Simulation summary

the gas-phase oxidative addition RhCl3 + H2S → RhH(SH)Cl3 was studied in ωB97X-D3(BJ) (remark: a ground state's spin is unsure), where its Hirshfeld charge of Rh in the first reactant equals 0.47 e.